| crystal | space group | method | na | refractive index for light polarized along the b axis | nc |
|---|---|---|---|---|---|
| GaS₅SbSr₂ | Cmc2₁ | r²SCAN | 2.702 | 2.437 | 2.418 |